Simulation summary

formula	space group	theory	result
CdZn4S4Te	R3m	HSE06	theoretical minimum direct energy gap 1.101 eV
CdGa2SiAs4	I-42m	MACE-MPA-0 (machine-learned potential)	E_form -0.2 eV atom⁻¹